## alpha-Al2O3 (R-3c), interstitial Si
r²SCAN results
nearest-neighbour distance d_NN of Si (neighbour: O), charge +4: 1.77 angstrom
nearest-neighbour distance d_NN of Si (neighbour: O), charge +3: 1.63 angstrom
nearest-neighbour distance d_NN of Si (neighbour: O), charge +2: 1.66 angstrom
nearest-neighbour distance d_NN of Si (neighbour: O), charge 0: 1.83 angstrom
nearest-neighbour distance d_NN of Si (neighbour: O), charge -2: 1.72 angstrom
nearest-neighbour distance d_NN of Si (neighbour: Al), charge -4: 2.18 angstrom

## m-zirconia, Rh-for-Zr substitution
r2SCAN with HSE06 band edges results
remark: less sure for a partly filled d or f shell; a charge may not be stable; the carriers may be the host's own; the host's gap may be too narrow
ε(4+/2+) − E_v: 0.28 eV
E_c − ε(4+/2+): 4.93 eV

## underdense amorphous InGaZnO4 of density 5.53 g/cm³, O atom (bonded to 2 In and 1 Zn; 2.87 Å from the defect) at an O vacancy holding one H (charge +1; as H on metal; the missing O was bonded to 2 In and 1 Zn; nearest metals In at 2.1 Å, In at 2.1 Å, Zn at 2.7 Å, Zn at 3.6 Å and Zn at 3.6 Å)
r²SCAN results
remark: not checked against measurements; a learned potential made the glass; without the cell's charged background, about 0.2 eV higher per unit of positive charge; with the core hole its sign may differ
O 1s BE shift (initial state only) vs. mean O BE of the defect-free film: -0.23 eV
O 1s BE shift (initial state only, same atom, defective minus pristine): 0.18 eV

## Al-site Cl at the [11̄0] symmetric tilt Σ3 (112) grain boundary in CsCl-type RhAl, one solute per 0.87 nm² of boundary area
RPBE results
remark: not checked against measurements
Rice-Wang ΔW_sep per solute, most favorable free-surface site on either side of the fracture (< 0 embrittling): -3.86 eV

## Ni2CuSn (Fm-3m), at the r2SCAN equilibrium geometry
LAK results
remark: the lattice has imaginary phonons at 295 K in one or more functionals
⟨v_F⟩: 6.77 ×10⁵ m/s

## the gas-phase oxidative addition Ir(C2H4)Cp + Si2H6 → Ir(C2H4)(SiH3)2Cp
r2SCAN-D4//ωB97X-D3(BJ) results
remark: the same calculation in ωB97M-V missed its lab check on transition metals' reaction enthalpies
enthalpy change of the reaction at 298 K: -286.7 kJ mol⁻¹

## NdGaO3 (Pnma)
r2SCAN+rVV10 results
remark: this method missed its lab check; 4f levels left out
theoretical band gap: 4.57 eV
measured: band gap = 3.8 eV (single crystal)

## 2×1-reconstructed Si(001), otherwise H-terminated, reaction Si2H6(g) → SiH3* + SiH3* (dissociative adsorption; SiH3 goes to the Ge atom and SiH3 to the Si atom) at neighbouring atoms of two dimers in one row (bare Si and bare Ge), surface supercell of 2.36 nm²
rev-vdW-DF2//r2SCAN+rVV10 results
remark: not checked against measurements
pre-reaction adsorption energy, negative when bound: -0.67 eV
E_rxn (product vs. separated reactants): -2.51 eV

## the gas-phase reaction SnCl3(NEt2) → SnCl3 + NEt2
PBE0-D3(BJ) results
remark: not checked against measurements
bond dissociation enthalpy (BDE) at 298 K: 231.0 kJ mol⁻¹
entropy of reaction, ΔS_rxn (T = 298 K, P = 1 bar): 190 J/(mol K)

## clean (0001) surface of cobalt, surface Co atom (bonded to 9 Co, and to O of the adsorbate; 0.1 Å above the adsorbate-free surface's top heavy atom; one of 2 alike) beside intact adsorbed MeCHO, 1.19 nm⁻² coverage
r2SCAN ΔSCF on r2SCAN+rVV10 geometries results
remark: about the mean of a spin-split line
Co 2p3/2 binding energy shift relative to the substrate peak: -0.10 eV
initial-state component of the Co 2p3/2 binding energy shift with respect to the substrate line: -0.11 eV
ΔBE_final(Co 2p3/2) vs. substrate peak: 0.01 eV

## H-transfer step from adsorbed CH3C(CH2)CH2 to the W(110) surface, CH3C(CH2)CH2* → CH3C(CH)CH2* + H*
optB88-vdW//rev-vdW-DF2 results
remark: the same calculation in rev-vdW-DF2 missed its lab check
transition-state energy relative to the adsorbed reactant: 0.42 eV

## the gas-phase dissociative ionization e⁻ + AlCl2(Me-amd) → AlCl2⁺ + Me-amd + 2 e⁻, Me-amd: N,N'-dimethylacetamidinato
ωB97M-V//ωB97X-D3(BJ) results
remark: not checked against measurements
thermochemical threshold at 0 K: 13.11 eV

## hydroxylated hexagonal La2O3(0001), with 10.0 OH per nm², reaction O-H* + ZrCp(NMe2)3 → O-Zr(C5H5)(NMe2)2* + HNMe2 (first ligand exchange), 1.20 nm² cell
r2SCAN+rVV10 results
ZPE shift of the forward reaction barrier, from the adsorbed state: -0.09 eV
ZPE contribution to the saddle-point energy relative to the separated reactants: -0.04 eV
zero-point energy correction to the adsorption energy before reaction: 0.05 eV
ZPE correction to the reaction energy, separated reactants → separated products: 0.05 eV

## 180° wall between polar domains on the (31-40) plane of wurtzite SiC, an IDB* broken by a kink at every 3.5 cells, which steps forward by shifting these kinks along, with both directions across the polar axis strained by -4%
r²SCAN results
remark: not checked against measurements
domain wall energy density: 611.9 mJ/m²
Peierls barrier of the domain wall per unit area: 352.8 mJ/m²
domain-to-domain polarization change, ΔP: 419.4 μC/cm²

## bare Cu(111) versus amorphous HfO2 with 6.7 OH per nm², initial uptake of pentakis(dimethylamido)tantalum with no inhibitor, precursor at 10 Pa
transition-state theory on r2SCAN+rVV10 (no better than guessing on published processes) results
remark: this method missed its lab check on sticking probabilities; first steps on ideal surfaces, not a film's selectivity; one patch of a glass that a learned potential made; this approach missed its lab check on selectivity; uptake on Cu(111) may be too high; uptake on HfO2 may be too high
log10 of the relative uptake rate on Cu(111) versus HfO2 at 150 °C: 0.0
log10 of the relative uptake rate on Cu(111) versus HfO2 at 250 °C: 0.0
log10 of the relative uptake rate on Cu(111) versus HfO2 at 350 °C: -0.2

## 2H-molybdenum ditelluride (P63/mmc), As-for-Mo substitution
DD-RSH-CAM results
remark: this method missed its lab check
ε(1+/0) − E_v: 0.19 eV
donor ionization energy (1+/0): 0.95 eV
acceptor ionization energy (0/1−): 0.64 eV
E_c − ε(0/1−): 0.50 eV

## gas-phase dissociation Si(NMe2)2(OMe)⁻ → Si(NMe2)2 + OCH3⁻
ωB97M-V//ωB97X-D3(BJ) results
remark: not checked against measurements
energy of dissociation at 0 K: 2.47 eV

## isolated neutral Al–Te atom pair, lowest-energy spin-unrestricted solution found
scalar-relativistic r2SCAN results
number of excess majority-spin electrons at a distance of 0.6 Å: 1
number of excess majority-spin electrons at a distance of 0.7 Å: 1
number of excess majority-spin electrons at a distance of 0.8 Å: 1
number of excess majority-spin electrons at a distance of 0.9 Å: 1
number of excess majority-spin electrons at a distance of 1 Å: 1
number of excess majority-spin electrons at a distance of 1.1 Å: 1

## Ru(10-15) with adsorbed cyclo-C(CH2CH3)CH2CH2CH2CH
RPBE//rev-vdW-DF2 results
remark: the same calculation in rev-vdW-DF2 missed its lab check
adsorption energy E_ads (negative = bound): -0.51 eV
formation energy ΔE_f with respect to gaseous CH4 and H2: 6.29 eV

## aqueous oxidation of the Si-Si bond of SiH3-SiH3 (a cluster model of silicon) by H2O2 with HF, microsolvated by 3 additional waters, 1 M etchant with its components preassociated, oxidation in a single step
ωB97M-V/SMD//B3LYP-D4 results
remark: this method missed its lab check
Gibbs energy of activation at 25 °C taken as the largest increase from the reactants or any preceding minimum: 133.3 kJ mol⁻¹
log10 of the pseudo-first-order Eyring rate constant per bond in s⁻¹ at 25 °C and 1 mol/L preassociated etchant: -10.6

## gaseous YCp3(CO)
PBE0-D3(BJ) results
electric dipole moment: 0.68 D
HOMO eigenvalue: -5.61 eV
theoretical ε_LUMO − ε_HOMO: 4.11 eV
E_ZPE: 680.8 kJ mol⁻¹
standard-state entropy at 298 K: 541 J/(mol K)
ω of the strongest IR band (harmonic): 792 cm-1

## gaseous diisopropyltellurium (Te(iPr)2), C atom (bonded to H, 2 C and Te; one of 2 alike), isolated-molecule calculation
r2SCAN+rVV10 results
bond distance R(C–H): 1.09 angstrom
interatomic distance between bonded C atoms: 1.52 angstrom
bond distance R(C–Te): 2.18 angstrom

## reaction AuCl3(g) → AuCl2(g) + Cl(g)
r2SCAN-D4//ωB97X-D3(BJ) results
remark: not checked against measurements
bond cleavage energy at 0 K: 1.32 eV

## NiSi (nickel monosilicide) (Pnma), Si-on-Ni antisite
RPBE + dilute-defect thermodynamics results
remark: not checked against measurements
apparent defect formation energy at 300 °C, stoichiometric composition: 2.17 eV
E_f^eff (300 °C, 0.2 at.% excess Ni): 3.75 eV
E_f^eff (300 °C, 0.2 at.% excess Si): -0.03 eV

## the gas-phase dissociation AlMe2(O2CH)⁻ → AlMe(O2CH) + CH3⁻
ωB97M-V//ωB97X-D3(BJ) results
remark: not checked against measurements; the ion is at best metastable
energy of dissociation at 0 K: 3.59 eV

## isolated neutral Lu–W atom pair, minimum-energy electronic state among those found
scalar-relativistic r2SCAN results
ε_HOMO(R = 0.4 Å): -2.62 eV
ε_HOMO(R = 0.45 Å): -3.49 eV
ε_HOMO(R = 0.5 Å): -1.97 eV
ε_HOMO(R = 0.6 Å): -5.18 eV
ε_HOMO(R = 0.7 Å): -5.55 eV
ε_HOMO(R = 0.8 Å): -5.62 eV

## asymmetric 44.4° grain boundary (1 -11 5)/(-1 -1 1) (Σ21) in fcc Al
RPBE results
remark: not checked against measurements; sensitive to the k-points
interfacial energy of the grain boundary: 0.5 J/m²

## diamond cubic Si (Fd-3m), interstitial Cd, charge +1, spin 1/2, about Td symmetry, nucleus: Si with 4 Si at 2.35 to 2.46 Å and 1 Cd at 2.80 Å, 2.8 Å from the atom with the most spin, mean of 6 alike
PBEsol on HSE06 geometries results
remark: this charge is never the stable one; probably depends on the cell's size
local spin population from Voronoi analysis: 0.013 electrons

## alpha-quartz silica (P3221), Mg–P complex (Mg_Si–P_Si), charge 0, spin 1/2, about C1 symmetry, nucleus: O with 1 Si at 1.65 Å and 1 Mg at 1.99 Å, with the most spin
r2SCAN on HSE06 geometries results
remark: HSE06, which gave the structure, may spread the hole too far; in a test radical the isotropic part was over 25% off the all-electron value
¹⁷O Fermi contact term: -69.8 MHz
b(¹⁷O) in A∥ = a + 2b: -95.0 MHz

## parallel bilayer of GaSe-type AlTe on InSe sliding from AbbA BccB to AbbA CaaC stacking, sites labeled bottom to top, uppercase for anions and lowercase for cations, strained to the same lattice parameter
optB86b-vdW results
remark: not checked against measurements
lattice parameter: 4.053 angstrom
change in the electrostatic potential step (top vacuum minus bottom vacuum): 36.1 mV
magnitude of ΔP_2D/2 on switching (out-of-plane dipole per unit area): 0.160 pC/m

## the reaction RhCl(PF3)2* → Rh(PF3)2* + Cl* on Rh(111) precovered with 12.7 H per nm², 1.57 nm² cell
optB88-vdW//rev-vdW-DF2 results
remark: the same calculation in rev-vdW-DF2 missed its lab check on clean surfaces' barriers
transition-state energy relative to the adsorbed reactant: 0.29 eV
transition-state level on the energy profile, with the gas-phase reactant as zero: -2.74 eV
transition-state energy relative to that on the clean surface, both referenced to the gas phase: 0.59 eV

## amorphous In-Ga-Zn oxide (In:Ga:Zn = 2:2:1), Zn atom (bonded to 4 O; 3.14 Å from the defect) at interstitial H (charge +1; as a hydroxyl; nearest metals In at 2.6 Å, In at 2.8 Å, In at 2.9 Å, In at 3.0 Å and Ga at 3.1 Å)
r²SCAN results
remark: not checked against measurements; a learned potential made the glass; without the cell's charged background, about 0.2 eV higher per unit of positive charge; with the core hole its sign may differ
Zn 1s BE shift (initial state only) vs. mean Zn BE of the defect-free film: 0.47 eV
Zn 1s BE shift (initial state only, same atom, defective minus pristine): 0.11 eV